DFT results

RPBE predicts that diffusion of the pair of substitutional S and a vacancy on Ni sites along the coincidence interface of NiAl(110) with Ru(0001) (8:15 lattice match, 30° rotation, strains of -0.2% and -2.2% in Ru) (remark: the same calculation in r2SCAN missed its lab check; an idealized interface) has a defect formation energy at the boundary minus that of the same defect in bulk NiAl of -2.09 eV. PW6B95-D3(BJ)//ωB97X-D3(BJ) predicts that the gas-phase protolysis SiHCl3 + HBr → SiBrCl3 + H2 has a Δ_rH(298 K) of -69.9 kJ mol⁻¹. r2SCAN-D4//ωB97X-D3(BJ) predicts that the gas-phase conversion of MoO2(CH3O)Br to MoO2(CH3O)2 via protonolysis by CH3OH with release of HBr (remark: the same calculation in ωB97M-V missed its lab check on transition metals' reaction enthalpies) has a Δ_rH(298 K) of 17.7 kJ mol⁻¹. rev-vdW-DF2 gives *CCHCH2CHCCHCH2CO + *O → *CCHCH2CHCCHCHCO + *OH on Pt(111) (remark: this method missed its lab check) a ΔE‡ from the separately adsorbed reactants of 1.23 eV. TASK gives C on O's site near the interface of amorphous HfO2 on amorphous InGa3Zn2O8 (0.1 Å into the amorphous HfO2 from interface 1) (remark: one site in one model; a metastable level in HSE06; includes a wider rearrangement of the stack; the same calculation in HSE06 missed its lab check) a Fermi level above the amorphous InGa3Zn2O8 VBM at which charge states +6 and +4 have equal formation energy of 2.47 eV and a Fermi level above the amorphous InGa3Zn2O8 VBM at which charge states +1 and 0 have equal formation energy of 2.60 eV. HSE06 on r2SCAN geometries gives an O atom (bonded to 1 In and 2 Zn; 3.74 Å from the defect) at an O vacancy with one H 3.6 Å away (charge -1; as H on metal; the missing O was bonded to 1 In, 2 Ga and 1 Zn; the metals nearest to the vacant site are Ga at 1.3 Å, In at 1.7 Å, Zn at 2.7 Å, Ga at 3.1 Å and Zn at 3.3 Å) in a-In–Ga–Zn–O with cation ratio In:Ga:Zn = 2:1:3 (remark: such values missed their lab check; a learned potential made the glass; metals trap two of the electrons, and in HSE06 such forms are almost never as stable as charge +1) a ¹⁷O quadrupole coupling C_Q (eQV_zz/h) of 4.88 MHz. B3LYP-D4/C-PCM predicts that the second intermediate in the aqueous cleavage of the Ge-O bond of Ge(OH)3-OSiH3 (a cluster model of SiGe's oxide) by H3PO4 (1 further explicit water, etchant at 1 mol/L, associative path; at this point: adduct) has a Ge-O bond distance (bond to the leaving group) of 2.055 Å. r²SCAN predicts that the N-S pair (interstitial N and S on Ru's site) in Ru (#194) (supercell of 96 sites, pair distance 4.33 Å, 1 shared host neighbour, N with 5 neighbouring Ru) (remark: not checked against measurements; the interaction reaches far, so further shells and periodic images may matter) has a binding energy (positive for attraction) of 0.387 eV.